When ZrSn3S3Se5 in P3m1, #156 is calculated with HSE03, the calculated electronic band gap is 0.97 eV.